Computed values

According to r²SCAN, Na_Au in bcc Au (site fraction 1/32) has a cell parameter a of 3.282 Å, an average bond length at the dopant site (8 nearest neighbors) of 2.875 Å and a change in cell volume per atom of 0.341 %. At the DFT-LDA level, Zn4AgLa5 [P4/mmm, tetragonal] (remark: doubtful: it includes the strain energy of another functional's geometry) shows a formation enthalpy of -0.25 eV per atom. At the GGA-PBEsol level, Va_Ta⁰ in CoTa4Si [P4/mcc, tetragonal] (24-atom host supercell, chemical potentials taken from the elemental phases) shows an energy of formation of 3.80 eV. At the r²SCAN level, Bi_Se in Cd2MgSSe2 [Cmc21, orthorhombic] (site fraction 1/12) shows a total magnetic moment per cell of 1 Bohr magnetons and a largest on-site spin moment of 0.330 Bohr magnetons. At the r²SCAN level, Rh_Pd in pyrite-type PdN2 (site fraction 1/8) shows a cell parameter a of 4.906 Å, an average bond length at the dopant site (6 nearest neighbors) of 2.105 Å and a change in cell volume per atom of -7.095 %. At the RPA@r2SCAN level, Cr2C [I4/mcm, tetragonal] shows a formation enthalpy of 0.03 eV per atom. According to r²SCAN, SnCa2Ba4GeTe8 [C2/m, monoclinic] has a formation energy referenced to the P2/m phases of Ba2CaSnTe4 and Ba2CaGeTe4 of 1.898 meV/atom. According to GAM, the (11-20) surface of Mo2TaCN2 [P-6m2, hexagonal] (thickness t = 5.8 Å) (remark: doubtful: it includes the strain energy of another functional's geometry) has a surface energy σ of 2.54 J m⁻².